Relaxed structures from a DFT study of these cases:
- interstitial O in ScAl (Pm-3m)
- interstitial O next to a vacancy of Sc in ScAl (Pm-3m)
- interstitial O next to a vacancy of Al in ScAl (Pm-3m)

They can include metastable forms and reference structures, such as a clean host or a free molecule. Learned potentials proposed many of the starting structures, and made any amorphous part.

A periodic cell (Al108OSc108), relaxed in r2SCAN:
217
Lattice="10.1136 10.1136 10.1136 -10.1136 10.1136 -10.1136 -10.1136 10.1136 10.1136" pbc="T T T"
Sc -8.49 8.49 -8.428
O -10.114 10.114 -8.428
Sc -11.737 11.737 -8.428
Sc -8.49 11.737 -8.428
Al -6.77 10.114 -6.717
Al -10.114 13.457 -6.717
Al -10.114 10.114 -6.521
Sc -5.064 8.423 -5.053
Sc -5.064 11.804 -5.053
Sc -11.804 15.163 -5.053
Sc -8.423 15.163 -5.053
Sc -8.407 8.407 -5.018
Sc -11.821 11.821 -5.018
Sc -8.407 11.821 -5.018
Al -3.382 6.732 -3.371
Al -10.114 10.114 -3.369
Al -3.38 10.114 -3.373
Al -3.382 13.495 -3.371
Al -13.495 16.845 -3.371
Al -10.114 16.847 -3.373
Al -6.732 16.845 -3.371
Al -6.727 6.727 -3.339
Al -6.729 10.114 -3.348
Al -13.501 13.501 -3.339
Al -10.114 13.498 -3.348
Al -6.727 13.501 -3.339
Sc -5.04 5.04 -1.666
Sc -1.691 5.05 -1.689
Sc -8.428 8.428 -1.67
Sc -5.045 8.424 -1.673
Sc -11.799 11.799 -1.67
Sc -8.428 11.799 -1.67
Sc -5.045 11.803 -1.673
Sc -15.187 15.187 -1.666
Sc -11.803 15.182 -1.673
Sc -8.424 15.182 -1.673
Sc -5.04 15.187 -1.666
Sc -1.691 15.178 -1.689
Al -3.347 3.347 0.03
Al -6.734 6.734 0.002
Al -3.355 6.736 0.012
Al -10.114 10.114 0.02
Al -6.734 10.114 0.005
Al -3.36 10.114 0.008
Al -13.493 13.493 0.002
Al -10.114 13.493 0.005
Al -6.734 13.493 0.002
Al -3.355 13.491 0.012
Al -16.88 16.88 0.03
Al -13.491 16.872 0.012
Al -10.114 16.867 0.008
Al -6.736 16.872 0.012
Al -3.347 16.88 0.03
Sc -5.048 5.048 1.686
Sc -1.665 5.04 1.686
Sc 1.665 5.04 1.686
Sc -8.42 8.42 1.686
Sc -5.049 8.424 1.686
Sc -1.672 8.427 1.686
Sc 1.672 8.427 1.686
Sc -11.807 11.807 1.686
Sc -8.42 11.807 1.686
Sc -5.049 11.803 1.686
Sc -1.672 11.8 1.686
Sc 1.672 11.8 1.686
Sc -15.179 15.179 1.686
Sc -11.803 15.178 1.686
Sc -8.424 15.178 1.686
Sc -5.048 15.179 1.686
Sc -1.665 15.187 1.686
Sc 1.665 15.187 1.686
Sc -15.187 18.562 1.686
Sc -11.8 18.555 1.686
Sc -8.427 18.555 1.686
Sc -5.04 18.562 1.686
Sc -1.623 18.604 1.686
Sc -15.187 21.892 1.686
Sc -11.8 21.899 1.686
Sc -8.427 21.899 1.686
Sc -5.04 21.892 1.686
Al -3.347 3.347 3.342
Al -16.88 16.88 3.342
Al -3.347 16.88 3.342
Al -6.734 6.734 3.369
Al -3.355 6.736 3.359
Al 0 6.739 3.382
Al 3.355 6.736 3.359
Al -10.114 10.114 3.352
Al -6.734 10.114 3.366
Al -3.36 10.114 3.363
Al 0 10.114 3.386
Al 3.36 10.114 3.363
Al -13.493 13.493 3.369
Al -10.114 13.493 3.366
Al -6.734 13.493 3.369
Al -3.355 13.491 3.359
Al 0 13.488 3.382
Al 3.355 13.491 3.359
Al -13.491 16.872 3.359
Al -10.114 16.867 3.363
Al -6.736 16.872 3.359
Al 0 16.884 3.397
Al -13.488 20.227 3.382
Al -10.114 20.227 3.386
Al -6.739 20.227 3.382
Al -3.343 20.227 3.397
Al -13.491 23.582 3.359
Al -10.114 23.587 3.363
Al -6.736 23.582 3.359
Sc -5.04 5.04 5.037
Sc -8.428 8.428 5.042
Sc -5.045 8.424 5.045
Sc 5.045 8.424 5.045
Sc -11.799 11.799 5.042
Sc -8.428 11.799 5.042
Sc -5.045 11.803 5.045
Sc 5.045 11.803 5.045
Sc -15.187 15.187 5.037
Sc -11.803 15.182 5.045
Sc -8.424 15.182 5.045
Sc -5.04 15.187 5.037
Sc -1.689 8.425 5.062
Sc 1.689 8.425 5.062
Sc -1.689 11.802 5.062
Sc 1.689 11.802 5.062
Sc -1.691 15.178 5.061
Sc 1.691 15.178 5.061
Sc -11.802 18.538 5.062
Sc -8.425 18.538 5.062
Sc -5.05 18.537 5.061
Sc -1.707 18.52 5.096
Sc -11.802 21.916 5.062
Sc -8.425 21.916 5.062
Sc -5.05 21.918 5.061
Al -6.727 6.727 6.71
Al -10.114 10.114 6.74
Al -6.729 10.114 6.72
Al -3.38 10.114 6.744
Al 0 10.114 6.742
Al 3.38 10.114 6.744
Al -13.501 13.501 6.71
Al -10.114 13.498 6.72
Al -6.727 13.501 6.71
Al -3.382 13.495 6.742
Al 0 13.493 6.741
Al 3.382 13.495 6.742
Al -10.114 16.847 6.744
Al -6.732 16.845 6.742
Al -10.114 20.227 6.742
Al -6.734 20.227 6.741
Al -10.114 23.607 6.744
Al -6.732 23.609 6.742
Al -3.387 16.84 6.775
Al 0 16.842 6.765
Al -3.385 20.227 6.765
Sc -8.407 8.407 8.389
Sc -5.064 8.423 8.424
Sc -1.689 8.425 8.422
Sc 1.689 8.425 8.422
Sc 5.064 8.423 8.424
Sc -11.821 11.821 8.389
Sc -8.407 11.821 8.389
Sc -5.064 11.804 8.424
Sc -1.689 11.803 8.422
Sc 1.689 11.803 8.422
Sc 5.064 11.804 8.424
Sc -8.423 15.163 8.424
Sc -5.073 15.154 8.448
Sc -1.689 15.159 8.44
Sc 1.689 15.159 8.44
Sc -11.803 18.538 8.422
Sc -8.425 18.538 8.422
Sc -5.068 18.538 8.44
Sc -1.686 18.541 8.443
Sc -11.803 21.916 8.422
Sc -8.425 21.916 8.422
Sc -5.068 21.917 8.44
Sc -8.423 25.291 8.424
Al -10.114 10.114 9.892
Al -6.77 10.114 10.088
Al -3.374 10.114 10.103
Al 0 10.114 10.099
Al 3.374 10.114 10.103
Al 6.77 10.114 10.088
Al -10.114 13.457 10.088
Al -6.766 13.461 10.143
Al -3.377 13.469 10.126
Al 0 13.473 10.121
Al 3.377 13.469 10.126
Al -3.379 16.848 10.115
Al 0 16.848 10.119
Al -10.114 16.853 10.103
Al -6.758 16.85 10.126
Al -10.114 20.227 10.099
Al -6.754 20.227 10.121
Al -3.379 20.227 10.119
Al -10.114 23.602 10.103
Al -6.758 23.604 10.126
Al -10.114 26.997 10.088
Sc -5.065 15.162 11.799
Sc -1.69 15.163 11.799
Sc 1.69 15.163 11.799
Sc -5.064 18.537 11.799
Sc -1.693 18.534 11.799
Sc -5.064 21.917 11.799
Al -6.766 13.461 13.455
Al -3.379 16.848 13.483
Al 0 16.848 13.479
Al -3.379 20.227 13.479
Sc -5.073 15.154 15.151
Sc -1.689 15.159 15.158
Sc 1.689 15.159 15.158
Sc -1.686 18.541 15.155
Al -3.387 16.84 16.823
Al 0 16.842 16.833
Al -3.385 20.227 16.833
Sc -1.707 18.52 18.502

A periodic cell (Al108OSc107), relaxed in r2SCAN:
216
Lattice="10.1136 10.1136 10.1136 -10.1136 10.1136 -10.1136 -10.1136 10.1136 10.1136" pbc="T T T"
Al -9.87 13.241 -6.95
Al -9.902 10.3 -6.887
Al -6.929 13.273 -6.887
Al -6.734 6.743 -6.679
Al -6.864 10.236 -6.611
Sc -8.464 8.467 -5.071
Sc -11.716 11.8 -5.132
Sc -5.096 11.836 -5.071
Sc -11.716 15.087 -5.136
Sc -8.429 15.087 -5.132
Sc -5.034 5.045 -5.023
Sc -5.054 8.425 -5.041
Sc -8.437 11.808 -4.888
Al -3.386 10.13 -3.376
Al -13.434 13.487 -3.419
Al -3.38 13.497 -3.352
Al -10.116 16.805 -3.419
Al -6.749 16.8 -3.412
Al -3.324 6.696 -3.326
Al -6.712 10.083 -3.333
Al -10.131 13.502 -3.309
Al -6.729 13.528 -3.304
Sc -5.022 8.393 -1.66
Sc -1.691 8.441 -1.684
Sc -5.054 11.8 -1.67
Sc -1.682 11.804 -1.68
Sc -15.147 15.159 -1.719
Sc -11.809 15.18 -1.663
Sc -8.437 15.19 -1.67
Sc -1.677 15.189 -1.667
Sc -8.417 11.788 -1.636
Sc -5.03 15.206 -1.65
Al -16.847 16.857 -0.063
Al -3.306 6.677 0.017
Al -0.001 6.775 -0.001
Al -6.71 10.082 0.018
Al -3.37 10.128 0.016
Al -10.119 13.491 0.008
Al -6.731 13.512 0.005
Al -3.361 13.481 0.012
Al 0.009 13.495 0.011
Al -13.5 16.871 0.001
Al -10.119 16.875 0.021
Al -6.754 16.87 0.019
Al -3.331 16.925 0.036
Al 0.041 16.856 0.049
Sc -1.575 4.947 1.686
Sc -5.058 5.056 1.686
Sc -5.018 8.389 1.686
Sc -1.685 8.429 1.686
Sc -11.8 11.805 1.686
Sc -8.42 11.791 1.686
Sc -5.063 11.811 1.686
Sc -1.665 11.8 1.686
Sc -15.186 15.195 1.686
Sc -11.81 15.182 1.686
Sc -8.434 15.171 1.686
Sc -5.035 15.196 1.686
Sc -1.685 15.181 1.686
Sc -18.402 18.558 1.686
Sc -15.206 18.577 1.686
Sc -11.824 18.557 1.686
Sc -8.434 18.564 1.686
Sc -5.067 18.557 1.686
Sc -1.572 18.642 1.686
O -16.74 20.111 1.686
Sc -15.187 21.773 1.686
Sc -11.788 21.87 1.686
Sc -8.431 21.891 1.686
Sc -5.084 21.89 1.686
Sc -1.782 21.891 1.686
Al -3.331 16.925 3.336
Al 0.041 16.856 3.323
Al -3.306 6.677 3.354
Al -0.001 6.775 3.372
Al 3.399 6.769 3.398
Al -6.71 10.082 3.353
Al -3.37 10.128 3.355
Al 0.008 10.113 3.374
Al 3.387 10.122 3.407
Al -10.119 13.491 3.363
Al -6.731 13.512 3.366
Al -3.361 13.481 3.359
Al 0.009 13.495 3.36
Al 3.391 13.488 3.402
Al -13.5 16.871 3.37
Al -10.119 16.875 3.351
Al -6.754 16.87 3.352
Al -13.485 20.219 3.434
Al -10.117 20.207 3.402
Al -6.75 20.212 3.407
Al -3.398 20.199 3.398
Al -6.742 23.59 3.374
Sc -5.022 8.393 5.031
Sc -8.417 11.788 5.008
Sc -5.054 11.8 5.041
Sc -11.809 15.18 5.034
Sc -8.437 15.19 5.041
Sc -5.03 15.206 5.021
Sc -1.677 15.189 5.039
Sc -1.624 18.571 5.014
Sc -15.2 25.222 5.014
Sc -1.691 8.441 5.055
Sc 1.688 8.422 5.067
Sc 5.078 8.44 5.085
Sc -1.682 11.804 5.051
Sc 1.68 11.809 5.053
Sc 5.083 11.803 5.084
Sc 1.676 15.173 5.071
Sc -11.788 18.519 5.09
Sc -8.432 18.515 5.084
Sc -5.069 18.52 5.085
Sc -11.802 21.922 5.071
Sc -8.438 21.919 5.053
Sc -5.051 21.911 5.067
Al -3.324 6.696 6.697
Al -6.712 10.083 6.704
Al -3.386 10.13 6.747
Al 0.005 10.123 6.739
Al 3.356 10.128 6.742
Al -10.131 13.502 6.681
Al -6.729 13.528 6.676
Al -3.38 13.497 6.723
Al -0.01 13.495 6.742
Al 3.362 13.48 6.746
Al -3.357 16.841 6.742
Al 3.355 16.87 6.737
Al -10.109 20.236 6.746
Al -6.757 20.242 6.742
Al -3.315 20.234 6.702
Al -10.124 23.609 6.742
Al -6.751 23.594 6.739
Al -13.47 26.955 6.742
Al -13.434 13.487 6.791
Al -10.116 16.805 6.791
Al -6.749 16.8 6.783
Al -0.012 16.865 6.762
Al -0.044 20.214 6.809
Sc -8.437 11.808 8.259
Sc -5.054 8.425 8.412
Sc -1.674 8.405 8.394
Sc 1.682 8.402 8.4
Sc 5.044 8.407 8.4
Sc -8.464 8.467 8.442
Sc -5.096 11.836 8.442
Sc -1.688 11.809 8.413
Sc 1.676 11.805 8.431
Sc 5.063 11.797 8.418
Sc -1.704 15.162 8.446
Sc 1.68 15.166 8.434
Sc 5.044 15.176 8.43
Sc -8.426 18.536 8.418
Sc 1.684 18.539 8.444
Sc -5.035 18.554 8.4
Sc -8.434 21.922 8.431
Sc -5.031 21.917 8.4
Sc -1.706 21.922 8.444
Sc -8.438 25.286 8.413
Sc -11.716 11.8 8.503
Sc -11.716 15.087 8.507
Sc -8.429 15.087 8.503
Sc -5.087 15.109 8.47
Sc -1.721 18.514 8.464
Sc -11.737 28.685 8.47
Al -6.864 10.236 9.982
Al -3.372 10.105 10.05
Al -0.004 10.094 10.083
Al 3.363 10.098 10.078
Al 6.715 10.085 10.087
Al -0.01 13.476 10.125
Al 3.372 13.477 10.111
Al 6.71 13.486 10.113
Al -3.44 16.816 10.149
Al 0.004 16.846 10.125
Al -6.714 16.883 10.087
Al 3.357 16.854 10.129
Al -10.106 20.226 10.111
Al -6.727 20.235 10.078
Al -3.385 20.239 10.133
Al -0.028 20.216 10.119
Al -6.723 23.602 10.083
Al -3.39 23.604 10.134
Al -3.371 13.443 10.162
Al -9.902 10.3 10.259
Al -9.87 13.241 10.321
Al -6.929 13.273 10.259
Sc -5.157 15.057 11.799
Sc 1.685 15.15 11.799
Sc -1.696 15.17 11.799
Sc -8.406 15.267 11.799
Sc -1.711 18.519 11.799
Sc 1.674 18.547 11.799
Sc -8.405 18.569 11.799
Sc -5.072 18.552 11.799
Sc -8.406 21.916 11.799
Sc -5.079 21.919 11.799
Sc -8.385 25.273 11.799
Al -3.371 13.443 13.436
Al -3.44 16.816 13.449
Al -0.01 13.476 13.474
Al 6.71 13.486 13.485
Al 0.004 16.846 13.473
Al 3.357 16.854 13.469
Al -3.385 20.239 13.466
Al -0.028 20.216 13.479
Al -3.39 23.604 13.464
Sc -1.721 18.514 15.135
Sc -1.704 15.162 15.152
Sc 1.68 15.166 15.165
Sc 5.044 15.176 15.169
Sc 1.684 18.539 15.154
Sc -1.706 21.922 15.155
Al -0.012 16.865 16.837
Al -0.044 20.214 16.789
Al 3.355 16.87 16.861
Al -3.315 20.234 16.896

A periodic cell (Al107OSc108), relaxed in r2SCAN:
216
Lattice="10.1136 10.1136 10.1136 -10.1136 10.1136 -10.1136 -10.1136 10.1136 10.1136" pbc="T T T"
Al -6.784 10.13 -6.784
Al -6.801 13.423 -6.801
Sc -5.074 8.442 -5.074
Sc -11.784 11.798 -5.068
Sc -8.443 11.798 -5.068
Sc -5.074 11.8 -5.074
Sc -5.073 15.148 -5.073
Al -6.726 6.734 -3.371
Al -3.385 6.769 -3.385
Al -6.754 10.122 -3.373
Al -3.383 10.12 -3.383
Al -13.469 13.473 -3.372
Al -10.114 13.489 -3.37
Al -6.758 13.473 -3.372
Al -3.382 13.475 -3.382
Al -3.359 16.851 -3.359
Sc -5.039 5.046 -1.687
Sc -1.704 5.09 -1.704
Sc -5.064 8.438 -1.688
Sc -1.688 8.446 -1.688
Sc -11.787 11.794 -1.682
Sc -8.44 11.794 -1.682
Sc -5.064 11.799 -1.688
Sc -1.691 11.799 -1.691
Sc -15.162 15.16 -1.691
Sc -11.799 15.173 -1.689
Sc -8.428 15.173 -1.689
Sc -5.065 15.16 -1.691
Sc -1.693 15.153 -1.693
Sc -15.168 18.526 -1.697
Sc -11.798 18.531 -1.692
Sc -8.429 18.531 -1.692
Sc -5.059 18.526 -1.697
Sc -1.632 18.559 -1.632
Sc -1.547 1.577 -1.547
O 0 1.747 0
Al -3.315 3.359 0
Al 0 3.591 0
Al -6.724 6.732 0
Al -3.381 6.765 0
Al 0 6.753 0
Al -6.748 10.117 0
Al -3.38 10.12 0
Al 0 10.129 0
Al -13.475 13.48 0
Al -10.114 13.496 0
Al -6.752 13.48 0
Al -3.38 13.479 0
Al 0 13.475 0
Al -3.369 16.849 0
Al 0 16.825 0
Al -13.487 16.852 0
Al -10.114 16.853 0
Al -6.741 16.852 0
Al -16.859 20.193 0
Al -13.484 20.212 0
Al -10.114 20.206 0
Al -6.743 20.212 0
Al -3.368 20.193 0
Sc -1.547 1.577 1.547
Sc 1.547 1.577 1.547
Sc -1.632 18.559 1.632
Sc 1.632 18.559 1.632
Sc -5.039 5.046 1.687
Sc -1.704 5.09 1.704
Sc 1.704 5.09 1.704
Sc -5.064 8.438 1.688
Sc -1.688 8.446 1.688
Sc 1.688 8.446 1.688
Sc -11.787 11.794 1.682
Sc -8.44 11.794 1.682
Sc -5.064 11.799 1.688
Sc -1.691 11.799 1.691
Sc 1.691 11.799 1.691
Sc -15.162 15.16 1.691
Sc -11.799 15.173 1.689
Sc -8.428 15.173 1.689
Sc -5.065 15.16 1.691
Sc -1.693 15.153 1.693
Sc 1.693 15.153 1.693
Sc -15.168 18.526 1.697
Sc -11.798 18.531 1.692
Sc -8.429 18.531 1.692
Sc -5.059 18.526 1.697
Al 0 3.359 3.315
Al -3.329 20.243 3.329
Al -3.313 23.536 3.313
Al -6.726 6.734 3.371
Al -3.385 6.769 3.385
Al 0 6.765 3.381
Al 3.385 6.769 3.385
Al -6.754 10.122 3.373
Al -3.383 10.12 3.383
Al 0 10.12 3.38
Al 3.383 10.12 3.383
Al -13.469 13.473 3.372
Al -10.114 13.489 3.37
Al -6.758 13.473 3.372
Al -3.382 13.475 3.382
Al 0 13.479 3.38
Al 3.382 13.475 3.382
Al -13.485 16.848 3.388
Al -10.114 16.846 3.389
Al -6.743 16.848 3.388
Al 0 16.849 3.369
Al -3.359 16.851 3.359
Al 3.359 16.851 3.359
Al -13.487 20.236 3.36
Al -10.114 20.231 3.365
Al -6.74 20.236 3.36
Al 0 20.193 3.368
Sc -1.687 5.046 5.039
Sc 1.687 5.046 5.039
Sc -5.04 18.556 5.04
Sc -11.801 21.912 5.05
Sc -8.426 21.912 5.05
Sc -5.04 21.913 5.04
Sc -5.04 25.261 5.04
Sc -5.074 8.442 5.074
Sc -1.688 8.438 5.064
Sc 1.688 8.438 5.064
Sc 5.074 8.442 5.074
Sc -11.784 11.798 5.068
Sc -8.443 11.798 5.068
Sc -5.074 11.8 5.074
Sc -1.688 11.799 5.064
Sc 1.688 11.799 5.064
Sc 5.074 11.8 5.074
Sc -5.073 15.148 5.073
Sc 5.073 15.148 5.073
Sc -11.8 15.159 5.075
Sc -8.427 15.159 5.075
Sc -1.691 15.16 5.065
Sc 1.691 15.16 5.065
Sc -1.697 18.526 5.059
Sc 1.697 18.526 5.059
Sc -11.802 18.552 5.05
Sc -8.425 18.552 5.05
Al -3.371 6.734 6.726
Al 0 6.732 6.724
Al 3.371 6.734 6.726
Al 0 10.117 6.748
Al -3.388 16.848 6.743
Al -10.114 16.878 6.733
Al -6.729 16.883 6.729
Al 0 16.852 6.741
Al -10.114 20.234 6.734
Al -6.731 20.234 6.731
Al -3.36 20.236 6.74
Al 0 20.212 6.743
Al -10.114 23.593 6.734
Al -6.732 23.588 6.732
Al -10.114 26.963 6.744
Al -6.784 10.13 6.784
Al -3.373 10.122 6.754
Al 3.373 10.122 6.754
Al 6.784 10.13 6.784
Al -6.801 13.423 6.801
Al 6.801 13.423 6.801
Al -10.114 13.472 6.799
Al -3.372 13.473 6.758
Al 0 13.48 6.752
Al 3.372 13.473 6.758
Al -6.755 26.965 6.755
Sc -5.068 11.798 8.443
Sc -1.682 11.794 8.44
Sc 1.682 11.794 8.44
Sc 5.068 11.798 8.443
Sc -8.409 15.204 8.409
Sc -5.075 15.159 8.427
Sc -1.689 15.173 8.428
Sc 1.689 15.173 8.428
Sc -1.692 18.531 8.429
Sc 1.692 18.531 8.429
Sc -8.426 18.56 8.426
Sc -5.05 18.552 8.425
Sc -8.422 21.912 8.422
Sc -5.05 21.912 8.426
Sc -8.42 25.267 8.42
Sc -8.482 28.672 8.482
Sc -8.567 11.691 8.567
Al -6.799 13.472 10.114
Al -3.37 13.489 10.114
Al 0 13.496 10.114
Al 3.37 13.489 10.114
Al -3.389 16.846 10.114
Al -6.733 16.878 10.114
Al 0 16.853 10.114
Al -6.734 20.234 10.114
Al -3.365 20.231 10.114
Al 0 20.206 10.114
Al -6.734 23.593 10.114
Al -6.744 26.963 10.114
Sc -5.068 11.798 11.784
Sc -1.682 11.794 11.787
Sc 1.682 11.794 11.787
Sc 5.068 11.798 11.784
Sc -5.075 15.159 11.8
Sc -1.689 15.173 11.799
Sc 1.689 15.173 11.799
Sc -1.692 18.531 11.798
Sc 1.692 18.531 11.798
Sc -5.05 18.552 11.802
Sc -5.05 21.912 11.801
Al -3.372 13.473 13.469
Al 0 13.48 13.475
Al 3.372 13.473 13.469
Al -3.388 16.848 13.485
Al 0 16.852 13.487
Al -3.36 20.236 13.487
Al 0 20.212 13.484
Sc -1.691 15.16 15.162
Sc 1.691 15.16 15.162
Sc -1.697 18.526 15.168
Sc 1.697 18.526 15.168
Al 0 20.193 16.859
